Computed values

Within RPBE//rev-vdW-DF2, the reaction SiH2N(C(CH3)(NCH3))(CH3)* → SiHN(C(CH3)(NCH3))(CH3)* + H* on Ni(111) is found to have an activation energy (E<sub>a</sub>) relative to the adsorbed reactant state of 0.46 eV.
Within DFT (r2SCAN), an O atom (bonded to 1 In and 2 Ga; 3.41 Å from the defect) at interstitial H (charge -1; as a hydroxyl; nearest metals Ga at 2.6 Å, Ga at 2.6 Å, In at 2.8 Å, Ga at 3.1 Å and Ga at 3.1 Å) in amorphous In-Ga-O with In:Ga = 1:5 (remark: not checked against measurements; a learned potential made the glass; metals trap two of the electrons, and in HSE06 such forms are almost never as stable as charge +1; without the cell's charged background, about 0.2 eV higher per unit of positive charge; with the core hole its sign may differ) is found to have an O 1s binding energy shift in the initial-state approximation, relative to the O mean in the pristine film of -0.52 eV and a defect-induced initial-state shift in the O 1s binding energy of the same atom of -0.41 eV.
adsorbed ZrCl<sub>4</sub> on an isolated S-deficient MoS<sub>2</sub> monolayer, one out of every 16 upper-face S atoms being absent (associative (non-dissociative) adsorption at 0.72 nm⁻²) was studied in r2SCAN+rVV10, where its surface preparation energy (distortion to the adsorption geometry) equals 0.00 eV, its E(adsorbate in adsorbed geometry) − E(relaxed free adsorbate) equals 0.03 eV, its interaction energy of the strained adsorbate and surface in the distortion/interaction analysis equals -0.56 eV, its nonlocal dispersion contribution to the adsorption energy equals -0.39 eV, its change in zero-point energy upon adsorption equals 0.01 eV and its maximum harmonic frequency of the adsorbate equals 417 cm⁻¹.
A C atom (bonded to 3 H and C; one of 2 alike) of intact adsorbed acetylacetone (enol) on bare m-HfO<sub>2</sub>(-111) surface (areal coverage of 0.76 per square nanometer) was studied in r2SCAN on r2SCAN+rVV10 geometries (remark: at best metastable, as a reacted form is lower), where its net Bader charge of the carbon atom in the ground state equals -0.03 e, its final-state Bader charge of C, including the core-hole charge equals -1.14 e and its change in adsorbate Bader electron population from the ground state to the core-hole state (overestimates electron transfer) equals 0.17.
gaseous WO2(OiPr)2 (name: diisopropoxodioxotungsten) was studied in ωB97M-V//ωB97X-D3(BJ), where its proportion of O 2p character in the vertically ionised molecular orbital equals 97 % and its root-mean-square radius of the orbital emptied on vertical ionisation equals 1.7 Å.
the gas-phase dissociative electron attachment e⁻ + P(OEt) → P⁻ + OEt was studied in B2GP-PLYP-D3(BJ)//ωB97X-D3(BJ) (remark: not checked against measurements; a structure keeps a stray imaginary mode), where its thermochemical threshold E<sub>th</sub>(0 K) equals 2.62 eV.
Within LAK on r2SCAN geometries, a Zn atom (bonded to 4 O at 1.94 to 2.01 Å) in amorphous Ga-Zn-O with Ga:Zn = 2:1 (pristine structure from quench run 2) (remark: such values missed their lab check; a learned potential made the glass) is found to have a C_Q(⁶⁷Zn) of 18.6 MHz.
Within rev-vdW-DF2//r2SCAN+rVV10, the reaction N-H* + Si2Cl6 → N-SiCl3* + SiHCl3 on a-Si<sub>3</sub>N<sub>4</sub> slab terminated by NH<sub>2</sub> (4.3 nm⁻²) and NH (4.3 nm⁻²) (supercell area of 1.16 nm²) (remark: not checked against measurements; its edge-sharing tetrahedra may be unusually reactive; one patch of a glass that a learned potential made; the slab has a lower form) is found to have a reaction energy to the adsorbed products, relative to the separated reactants of -1.38 eV, an energy of the separated products relative to the separated reactants of -0.99 eV and a by-product desorption energy of 0.39 eV.
Within r2SCAN+rVV10, Sr-doped monoclinic ZrO<sub>2</sub> (P21/c) with Sr on 9.38% of cation sites and charge-compensating vacancies on 4.69% of O sites (stress-free, Zr<sub>29</sub>Sr<sub>3</sub>O<sub>61</sub> SQS supercell, one configuration) (remark: not checked against measurements) is found to have an average high-frequency dielectric constant ε<sub>∞</sub> of 4.67.
A Mo atom (in Cl3Mo; bonded to 3 Cl, and to 2 Co of the surface) of the adsorbed product of the step MoCl4* → MoCl3* + Cl* (earlier: MoCl5 dissociates at its bond to Cl) on clean Co(0001) (areal coverage of 1.19 per square nanometer) was studied in PBEsol ΔSCF on r2SCAN+rVV10 geometries (remark: its lab check passed, but had no case like this; its calibration, in a metal, may not carry over; the product may have lower forms; about the mean of a spin-split line; less sure for a transition metal in a compound), where its Mo 3d5/2 core-level binding energy relative to E<sub>F</sub> (calibrated against one experimental peak) equals 228.42 eV.
Interstitial Cr in Si2ON2 (space group Cmc21) was studied in DD-RSH-CAM (remark: a lower state may be missing; this method missed its lab check on levels), where its full width at half maximum of the emission band at 300 K for electron capture at charge +2 equals 0.82 eV.
The reaction HfCp2Cl2 → Hf(C5H5)2Cl* + Cl* (HfCp2Cl2 = dichlorobis(cyclopentadienyl)hafnium) at a full inhibitor layer of acetic acid (bound by AcOH → C2H3O2* + ½ H2; 7.4 per nm²), less one molecule per cell, on clean W(110) (1.48 nm² surface unit cell, gas-phase pressure of 10 Pa) was studied in transition-state theory on rev-vdW-DF2//r2SCAN+rVV10 (remark: not checked against measurements; a product has no bond to the surface, and might desorb; from a constrained structure, not a true saddle; the inhibitors move aside, over an unknown barrier; with estimated vibrations), where its log10 of the rate constant of the reverse reaction in s⁻¹ at 250 °C equals 2.7.
Within RPBE ΔSCF on r2SCAN+rVV10 geometries, an O atom (bonded to H and C, and to Ru of the surface) of intact adsorbed MeOH on clean Ru(0001) (areal coverage of 0.99 per square nanometer) is found to have an O 1s core-level binding energy relative to E<sub>F</sub> (calibrated against one experimental peak) of 533.06 eV.
Within r2SCAN on r2SCAN+rVV10 geometries, reacted C2H4 (inserted into a surface Si-O bond) on am-SiO<sub>2</sub> with a surface OH concentration of 4.1 per nm² (areal coverage of 0.69 per square nanometer) (remark: one small patch, and a learned potential made the glass; the surface is metastable, as it has a lower form; other products may be lower) is found to have a vacuum-level shift upon adsorption (vs. the adsorbate-free surface) of -0.33 eV.
the isolated neutral Cr–La diatomic system (for the lowest-energy unrestricted determinant found) was studied in scalar-relativistic Hartree-Fock (remark: unlike r2SCAN's), where its number of excess majority-spin electrons at a distance of 0.4 Å equals 3, its number of excess majority-spin electrons at a distance of 1.3 Å equals 3, its number of excess majority-spin electrons at a distance of 1.4 Å equals 3, its number of excess majority-spin electrons at a distance of 1.5 Å equals 3 and its number of excess majority-spin electrons at a distance of 1.6 Å equals 3.
SiH<sub>4</sub> on GaN(0001) with the top Ga atoms 75% NH<sub>2</sub>- and 25% NH<sub>3</sub>-covered (associative (non-dissociative) adsorption at 0.95 nm⁻²) was studied in r2SCAN+rVV10 (remark: the slab has an unscreened polarization field), where its shortest nonbonded distance from Si of the adsorbed species to N of the substrate surface equals 3.27 Å and its largest change in d(Si–H) from the free to the adsorbed molecule equals 0.004 Å.
A Cl atom (bonded to Al, and to Al of the surface) of intact adsorbed AlMe2Cl on bare a-Al<sub>2</sub>O<sub>3</sub> (areal coverage of 0.90 per square nanometer) was studied in r2SCAN ΔSCF on r2SCAN+rVV10 geometries (remark: not checked against measurements; one small patch, and a learned potential made the glass; at best metastable, as a reacted form is lower), where its core-level Cl 2p3/2 binding-energy shift (relative to Cl bonded to Al in gaseous AlMe2Cl) equals 0.10 eV, its initial-state part of the Cl 2p3/2 shift (relative to Cl bonded to Al in gaseous AlMe2Cl) equals 1.01 eV and its final-state (screening) part of the Cl 2p3/2 shift (relative to Cl bonded to Al in gaseous AlMe2Cl) equals -0.91 eV.
O vacancy (V_O) in an MIM stack of amorphous Al<sub>2</sub>O<sub>3</sub> with Ru(0001) electrodes (site in the amorphous Al<sub>2</sub>O<sub>3</sub> film with 3 Al bonds, 3.6 Å from the electrode's outermost plane at interface 2, 10.5×10¹³ cm⁻²) was studied in LAK (remark: one site in one model; not checked against measurements), where its defect formation energy at the electrode Fermi level, referenced to O<sub>2</sub> molecules equals 6.55 eV, its reaction energy for O scavenging from this site by the electrode, interstitial incorporation in its interior (negative = exothermic) equals 7.57 eV and its ΔE<sub>seg</sub> of O from this site to the nearer interface (negative = favourable) equals 3.42 eV.
Within r2SCAN+rVV10, the removal of one surface atom as SiF(g) on mixed Cl/F-terminated Si(100)-(2×1), made from the one-Cl-per-dimer-atom surface by replacing 5.1 Cl per nm² with F (cell area 1.18 nm²) (remark: not checked against measurements; an upper bound) is found to have a lowest-energy removal cost among the sites examined, any ligands taken off the surface of 6.08 eV.
Within LAK on r2SCAN geometries, an O atom (bonded to 4 In; 2.83 Å from the defect) at an O vacancy (charge +2; the missing O was bonded to 4 In; nearest metals In at 2.1 Å, In at 2.2 Å, In at 2.9 Å, In at 3.0 Å and In at 3.9 Å) in am-In<sub>2</sub>O<sub>3</sub> (remark: such values missed their lab check; a learned potential made the glass) is found to have a ¹⁷O QCC (C_Q) of -2.43 MHz.
the gas-phase dissociative ionization e⁻ + RuCpEt(CO)2 → RuEt(CO)2⁺ + Cp + 2 e⁻ was studied in ωB97M-V//ωB97X-D3(BJ) (remark: not checked against measurements), where its thermochemical threshold E<sub>th</sub>(0 K) equals 10.73 eV.
Cr(CO)6 adsorbed on bare CoSi2(111), ending in a Si-Co-Si trilayer (coverage 0.91 per nm², intact) was studied in r2SCAN+rVV10, where its q<sub>ads</sub> (Bader, net) equals -0.06 e and its work function change upon adsorption equals -0.08 eV.
tetragonal LaMgSi<sub>2</sub> (space group #141) (r2SCAN lattice parameters and atomic positions) was studied in r2SCAN+SOC + Boltzmann transport with a constant mean free path (remark: the same calculation in r2SCAN missed its lab check; so anisotropic that a polycrystal's value can lie far from the mean), where its initial slope dρ_H/dB of the ordinary Hall resistivity for B ∥ a at 295 K (negative if electron-like) equals -2.42 ×10⁻¹⁰ m³/C, its ordinary Hall coefficient R<sub>0</sub> in the low-field limit (T = 295 K, H ∥ c, negative for electrons) equals -3.14 ×10⁻¹⁰ m³/C and its direction-averaged initial slope dρ_H/dB of the ordinary Hall resistivity at 295 K (negative if electron-like) equals -2.66 ×10⁻¹⁰ m³/C.
Within LAK with a full core hole on r2SCAN geometries, an O atom (neighbours Ga at 1.83 Å (which has 4 O), Zn at 1.87 Å (4 O), In at 2.18 Å (6 O)) in am-InGaZnO<sub>4</sub> (pristine structure from quench run 2, 1 eV line broadening, absolute energy scale set by the measured peak of ZnO) (remark: such values missed their lab check; a learned potential made the glass) is found to have an O K-edge onset energy (σ = 0.25 Mb) of 532.01 eV, an O K-edge XAS intensity-weighted average energy (IWAE, 528–548 eV) of 538.85 eV, an E<sub>peak</sub> (O K-edge XAS, peak 1 of 4) of 534.8 eV, an absorption peak position E<sub>peak</sub> at the O K edge (peak 2 of 4) of 537.7 eV, an energy position of peak 3 of 4 in the O K-edge absorption spectrum of 543.0 eV and an energy position of peak 4 of 4 in the O K-edge X-ray absorption near-edge structure of 547.0 eV.